According to r²SCAN+rVV10, the etch step (*O)SiF3 + HCl(g) → *OH + SiClF3(g) (HCl breaking the last Si-O back bond; once the site has reacted with 2 HF) on low-cristobalite SiO2(101) with 4.9 NH2 per square nanometre (1.63 nm² cell) (remark: the surface is metastable, as it has a lower form) has a r(O–H) (newly formed bond, product) of 0.97 angstrom.